Computed values

r2SCAN predicts that a-SiO2/(Ag,Ba)O_x/a-HfO2 (Ag:Ba = 75:25 in the interlayer) (remark: a learned potential made the glass) has a ΔV_T of -1.07 V, a change in thickness on adding the layer of 2.20 Å and an energy relative to the crystalline oxide, normalised per cation of -0.459 eV.
a dielectric-dependent hybrid + spin-orbit coupling predicts that the interface of β-Al0.75Ga1.25O3 with β-Al0.75In0.25GaO3 grown on β-Ga2O3(−201) has an electron barrier from the first layer into the second layer of -0.0446 eV, a computed band gap E_g of the first layer of 5.73 eV and a computed band gap E_g of the second layer of 5.53 eV.
r2SCAN+rVV10 with HSE06 band edges gives P63/mmc Ta4AlC3(0001) on R-3c Ga2O3(01-12), fit 2 (remark: this method failed a lab check: a barrier's change between two metals on one substrate) an n-type Schottky barrier height of 0.546 eV and a p-type Schottky barrier height of 4.09 eV.
r2SCAN gives rocksalt NbC a magnetic moment per atom of 0.00 μB per atom.